Simulation summary

Task: estimate the HSE06 on r2SCAN geometries result for the intrinsic stacking fault on (111) in ZnTe (space group F-43m) (under 2% compressive biaxial strain in the plane, repeated every 50 Å) (remark: not checked against measurements).
Answer: calculated band gap without the fault 2.285 eV

Task: estimate the DFT (r2SCAN) result for the coherent twin interface on the (111) plane in InP (indium(III) phosphide) (space group F-43m) (rotational twin, periodic images 34 Å apart) (remark: not checked against measurements).
Answer: calculated band gap without the fault 1.030 eV

Q: What does HSE06 on r2SCAN geometries give for the coherent twin interface on the (111) plane in BAs (boron monoarsenide) (space group F-43m) (rotation twin, in-plane biaxial strain of −2%, repeat distance 36 Å along the normal) (remark: not checked against measurements)?
A: The calculated band gap without the fault is 1.695 eV.

Task: estimate the HSE06 on r2SCAN geometries result for the extrinsic SF on (111) in BN (boron nitride) (space group F-43m) (image separation of 52 Å).
Answer: calculated band gap without the fault 5.789 eV

Task: estimate the HSE06 on r2SCAN geometries result for the (10-10) IDB* in GaAs (gallium(III) arsenide) (space group P63mc) (image separation of 31 Å) (remark: not checked against measurements).
Answer: calculated band gap without the fault 1.351 eV

Task: estimate the TASK on r2SCAN geometries result for the (10-10) IDB* in ZnO (zinc(II) oxide) (space group P63mc) (image separation of 31 Å) (remark: not checked against measurements).
Answer: calculated band gap without the fault 2.234 eV

Task: estimate the HSE06 on r2SCAN geometries result for the extrinsic SF on (111) in CdS (cadmium(II) sulfide) (space group F-43m) (image separation of 54 Å).
Answer: calculated band gap without the fault 2.108 eV

Q: What does HSE06 on r2SCAN geometries give for the (111) intrinsic stacking fault in AlP (aluminium phosphide) (space group F-43m) (image separation of 44 Å)?
A: The calculated band gap without the fault is 2.281 eV.